First-principles data

Formula, Functional, Result
GeSe on GeH, HSE06 with r²SCAN's spin-orbit shift, computed band gap of GeH 1.952 eV; computed band gap of GeSe 1.819 eV
P6/mmm TaB2(0001)/Pbam Ru5Si3(010) stack, r²SCAN+rVV10, interfacial work of separation 5.53 J m-2; minimum interfacial distance 2.47 Å; contact potential difference 0.24 eV